Simulation summary

## Mn₂FeSi (I4/mmm), neutral vacancy on the Si sublattice, 32-atom cell
DFT-r2SCAN results
remark: doubtful: the cell may not be fully relaxed
total spin moment per cell: 60.22 μB
largest local spin magnetic moment μ_spin: 3.328 μB

## Ag5BiTe6 (C2/m), neutral Te vacancy (site 2 of 2), 36-atom cell
DFT (LDA) results
remark: doubtful: the cells may differ in a second way, such as a distortion that only some of them made, so their differences needn't come from the stated change
density of states within about 0.4 eV of the Fermi energy: 0.474 states/eV per atom

## FeRh₂Ge(100) slab (I4/mmm), 4.0 Å film
DFT-HSE06 results
remark: doubtful: it includes the strain energy of another functional's geometry
specific surface energy: 1.87 J/m^2

## GeAs₂Te₄ (R-3m), I dopant on a Te site (6-fold site), 1 in 16
DFT-HSE06 results
computed largest energy gap near the Fermi level: 0.586 eV
computed E_LUMO − E_HOMO: 0.000 eV

## Ca₂Rh₃AgO₈ (R3m), neutral vacancy on the O sublattice (next to 1 Ca, 3 O and 3 Rh), 56-atom cell, from the pure elements
TM results
remark: doubtful: it includes the strain energy of another functional's geometry
E_f: 3.22 eV

## CaAuInGa (Cmc2₁)
DFT-r2SCAN results
cell volume per atom: 21.7 Å³/atom

## V₁₂Ga₃Sn (Pmmm), neutral vacancy on the Ga sublattice (site 1 of 2), 32-atom cell, from the pure elements
DFT-HSE06 results
remark: doubtful: it includes the strain energy of another functional's geometry
E_f: 3.92 eV

## Sn5As4P (I4/mmm)
r2SCAN+SOC results
remark: doubtful: it includes the strain energy of another functional's geometry
heat of formation: -0.02 eV/atom

## Co₅Ge₃(10-11) slab (P6₃/mcm), 9.3 Å film
DFT-r2SCAN results
work function: 4.47 eV

## TiV₃C₂P₂ (P3m1)
optB88-vdW results
density of states within about 0.4 eV of the Fermi energy: 0.403 states/eV per atom

## Mg4IrRhGe2 (P-6m2), (11-20) surface, 10.7 Å film
DFT-HSE06 results
density of states within about 0.2 eV of the Fermi energy: 0.343 states/eV per atom

## HfZrS₂Te₂ (P2/m), 2D sheet, 1 layer
r2SCAN+D3(BJ) results
remark: doubtful
work function: 5.07 eV

## Ba₇LaBi₂Se₄ (P1), far pair
PET-OMAD-S (machine-learned potential) results
pairwise interaction energy ΔE_int (positive = repulsive): -0.122 eV

## Ti₆Ni₂N(100) slab (C2/m), 20.1 Å film
PET-OMat-S (machine-learned potential) results
specific surface energy: 2.18 J/m^2

## Hf2NbAg (P4/mmm), neutral Hf vacancy, 32-atom cell
DFT-r2SCAN results
density of states within about 0.4 eV of the Fermi energy: 0.962 states/eV per atom

## Cd₃Zn₃S₄Se₂ (P-4m2), neutral vacancy on the Zn sublattice (next to 4 S), 24-atom cell
BLYP+D3(BJ) results
remark: doubtful
total spin moment per cell: 0.482 μB
largest local spin magnetic moment μ_spin: 0.102 μB

## Sr₃Ag₂Ga₇ (C2/m), neutral vacancy on the Ag sublattice, 36-atom cell, from the pure elements
BLYP results
remark: doubtful: it includes the strain energy of another functional's geometry
E_f: -0.16 eV

## chalcopyrite CdSnP₂ (I-42d), Re dopant on a Sn site, 1 in 10
DFT-HSE06 results
computed largest energy gap near the Fermi level: 0.958 eV
computed E_LUMO − E_HOMO: 0.958 eV
total spin moment per cell: 1 μB
largest local spin magnetic moment μ_spin: 0.506 μB
experimental value: undoped CdSnP2 (chalcopyrite, I-42d): band gap = 1.17 eV

## LiO₂ (Pbca)
DFT-HSE06 results
computed energy band gap: 2.05 eV

## ScAgP2Se6 (P-31c), sheet, 1 layer
r2SCAN+D3(BJ) results
CBM depth below vacuum: 4.00 eV

## Ba₃Sn₂BiO₉ (P-3m1), neutral Bi-on-Sn antisite defect, 30-atom cell
DFT-r2SCAN results
average outward displacement of the defect's nearest neighbors: 0.056 Å
largest displacement magnitude among host-lattice atoms: 0.080 Å

## Ba₂Sr₂Pd (P4/mmm), neutral interstitial N atom, 30-atom cell, from the pure elements
r2SCAN+SOC results
remark: doubtful: it includes the strain energy of another functional's geometry
E_f: -1.45 eV

## VRh₃(0001) slab (P6₃/mmc), 10.7 Å film
DFT-HSE06 results
remark: doubtful: it includes the strain energy of another functional's geometry
specific surface energy: 2.59 J/m^2

## BaCu₂Sb₂Se₆(010) slab (P-1), 20.4 Å film
HISS results
ionization potential (IP): 6.15 eV